| formula | case | theory | remark | mean length of the stretching bonds [Å] |
|---|---|---|---|---|
| hydroxylated (101) face of α-cristobalite SiO₂ with 4.9 OH nm⁻² present as single silanols | band of the Si-O stretch of O bonded to Mg and Si (the lower in wavenumber of 2 such; one mode per cell) at the reacting site before the step Mg-O-H* + Hf(NMe2)4 → Mg-O-Hf(NMe2)3* + HNMe2 (earlier: MgCp2 binds at O-H and loses Cp as CpH, then H2O replaces the grafted group's Cp with OH, releasing CpH), computational cell 1.6 nm² in area | rev-vdW-DF2 | other bonds also changed, which the equation doesn't show | 1.594 |